compound  space group  system  method  remark  D(E) averaged from about 0.4 eV below to about 0.4 eV above E$_{F}$ [states/eV per atom]
SrPt2As2  P21/c  -  r²SCAN  -  0.443
Ca$_{6}$Al$_{2}$O  C2/m  -  BEEF-vdW  -  0.724
BaBiO3  P-1  -  WC  -  0.074
VRh$_{3}$  P6$_{3}$/mmc  N$_{i}$ (q = 0), calculated in a cell of 24 atoms  r²SCAN  -  0.725
Sr$_{2}$PtNi$_{3}$Ge$_{4}$  P$\bar{4}$m2  Sr$_{i}$ (q = 0), calculated in a cell of 30 atoms  GGA-PBEsol  -  0.465
In$_{2}$AlTe$_{4}$  I$\bar{4}$2m  Ge$_{In}$, 1/8 substitution  r²SCAN  doubtful: it relaxed to a cell whose proportions differ from the given one's by over 8%  0.265
ZrTaC$_{2}$  R$\bar{3}$m  Hf$_{Zr}$, 1/8 substitution  LDA  -  0.273
Ir$_{3}$Si  I4/mcm  Ge$_{Si}$, doped with 25% germanium  LDA (VWN)  -  0.619